Simulation summary

## BiSc4As2Te [Cmmm, #65]
r2SCAN+SOC results
ΔE_f: -1.28 eV/atom

## ordered Cd0.25Zn0.25Hg0.5Se0.75Te0.25 [Cm, #8]
DFT-HSE06 results
ΔE_f: -0.50 eV/atom

## ordered Rb0.5Li0.5I [Cmcm, #63]
DFT (LDA) results
ΔE_f: -1.64 eV/atom

## SiGe3S6Se2 [P1]
optB88-vdW results
remark: doubtful: it relaxed to a cell whose proportions differ from the given one's by over 8%
ΔE_f: -0.47 eV/atom

## Cu3Mg3Ge [R-3m, #166]
mBEEF results
ΔE_f: -0.04 eV/atom

## Sr4As [Pm-3m, #221]
WC results
ΔE_f: -0.47 eV/atom

## AlCd2NO2 [Cmc2_1, #36]
MACE-MPA-0 (machine-learned potential) results
ΔE_f: -1.30 eV/atom

## SnGeSi2O8 [C2/m]
DFT (LDA) results
ΔE_f: -2.50 eV/atom

## Cu2PtNiSr4P4 [Imm2, #44]
DFT (LDA) results
remark: doubtful: it includes the strain energy of another functional's geometry
ΔE_f: -0.96 eV/atom

## ordered ZrCuGe0.5Si0.5P [P-4m2, #115]
DFT-r2SCAN results
ΔE_f: -0.77 eV/atom

## GeSi4C [Imm2, #44]
vdW-DF3-opt1 results
ΔE_f: 0.29 eV/atom

## PtSnS2Se2 [Imm2, #44]
DFT-HSE06 results
remark: doubtful: it includes the strain energy of another functional's geometry
ΔE_f: -0.45 eV/atom

## NiPtCo [Imm2, #44]
DFT-r2SCAN results
ΔE_f: -0.11 eV/atom

## Al2Ni2Ba [C2/m, #12]
DFT-r2SCAN results
ΔE_f: -0.29 eV/atom

## ordered CsRb0.5Na1.5As [R-3m, #166]
DFT-r2SCAN results
ΔE_f: -0.43 eV/atom

## Mn2Ca2Ge2C [C2/m, #12]
DFT-PBEsol results
ΔE_f: -0.37 eV/atom

## ordered ZnS0.25Se0.5Te0.25 [Pmm2, #25]
optB86b-vdW results
remark: doubtful: it includes the strain energy of another functional's geometry
ΔE_f: -0.64 eV/atom

## Cs2MoF5 [P4/mmm]
DFT (LDA) results
remark: not the ground state; doubtful: it includes the strain energy of another functional's geometry
ΔE_f: -2.68 eV/atom

## GaCaP [P4/nmm, #129]
r2SCAN+rVV10 results
ΔE_f: -0.83 eV/atom

## Li2O [P42/mnm]
DFT (LDA) results
ΔE_f: -2.05 eV/atom
experimental value: Li2O (fluorite type, Fm-3m): formation enthalpy -142.4 kcal/mol (298 K)

## Cu3Ir4Sn2 [P-3m1]
r2SCAN+SOC results
ΔE_f: 0.07 eV/atom

## ordered Mg0.5Zn0.5S0.25Te0.75 [Pm, #6]
DFT-PBEsol results
ΔE_f: -0.64 eV/atom

## Na2PbOTe [P4/mmm]
DFT-r2SCAN results
ΔE_f: -1.15 eV/atom

## Ag2GaAlS4 [I-4]
DFT-PBEsol results
ΔE_f: -0.64 eV/atom

## In4AgCd3Sr4 [Pm, #6]
DFT-r2SCAN results
ΔE_f: -0.51 eV/atom

## Na4H2O2BrCl [Pm, #6]
SevenNet-l3i5 (machine-learned potential) results
ΔE_f: -1.49 eV/atom

## Rb2LiAgThO4 [Cm]
DFT-HSE06 results
ΔE_f: -2.00 eV/atom

## Al3BPAsSb2 [Amm2, #38]
DFT-HSE06 results
ΔE_f: -0.09 eV/atom

## VHfSi2C4 [P3m1, #156]
DFT-PBEsol results
ΔE_f: -0.02 eV/atom

## AlGaInPTe3 [Cm, #8]
SCAN results
remark: doubtful: it includes the strain energy of another functional's geometry
ΔE_f: -0.40 eV/atom

## Al4Rh3W [Pmmm, #47]
DFT-r2SCAN results
ΔE_f: -0.80 eV/atom

## GaSBr [Pmn21]
BEEF-vdW results
ΔE_f: -0.89 eV/atom